We ran DFT-PBE on ordered Ge0.75Sn0.25 [P-4m2, #115] (-2.4% uniaxial strain along [110]) and found that its volume is 27 Å³ per atom.